DFT results

compound	symmetry	case	functional	remark	result	experiment
AuCuIn2O4	P-6m2	at p = 4 GPa	AM05	doubtful: the gap is so narrow that the bands may be crossed or inverted	calculated smallest valence-to-conduction band gap at the same k-point 0.779 eV	-
Ba2O2Te	C2/m	-	HISS	-	calculated smallest valence-to-conduction band gap at the same k-point 2.611 eV; hole effective mass (harmonic mean over directions) 0.605 m0; shear modulus (VRH average) 18.24 GPa; Hill-averaged Young's modulus 48.30 GPa; ν_VRH 0.324; isotropic aggregate V_P 3.547 km/s	-
CaBe2PAs	I4mm	in the SrBe2PAs lattice	PBEsol+D3(BJ)	-	calculated smallest valence-to-conduction band gap at the same k-point 0.757 eV	-
SrBi2S6	P-31m	uniaxial [1-100] strain of -1%	mBEEF	-	calculated smallest valence-to-conduction band gap at the same k-point 0.455 eV	-
Ag2CdSiS3Te	Cm	-	hybrid DFT (HSE06)	-	calculated smallest valence-to-conduction band gap at the same k-point 1.746 eV	-
scandium orthoarsenate (ScAsO4)	P2/c	-	r2SCAN0	-	calculated smallest valence-to-conduction band gap at the same k-point 6.206 eV	-
Cu2CdSiS2Te2	Fmm2	at p = 2 GPa	hybrid DFT (HSE06)	-	calculated smallest valence-to-conduction band gap at the same k-point 1.330 eV	-
germanium(IV) oxide (GeO2)	Pna21	-	vdW-DF3-opt2	-	calculated smallest valence-to-conduction band gap at the same k-point 3.468 eV	GeO2 (rutile, P42/mnm): band gap 4.68 eV
InAl3As4	Pmm2	-	hybrid DFT (HSE06)	-	calculated smallest valence-to-conduction band gap at the same k-point 2.023 eV	-
strontium monoxide (SrO)	F-43m	in the BaO lattice	hybrid DFT (HSE06)	-	calculated smallest valence-to-conduction band gap at the same k-point 3.895 eV	unstrained SrO (NaCl type, Fm-3m): smallest direct gap 5.79 eV (single crystal, 2 K, direct gap at X point)
InAl2P3	I-4m2	at p = 6 GPa	DD-RSH-CAM	-	calculated smallest valence-to-conduction band gap at the same k-point 2.526 eV	-
Pb4HgSSe4	R3m	-	hybrid DFT (HSE06)	-	calculated smallest valence-to-conduction band gap at the same k-point 1.299 eV	-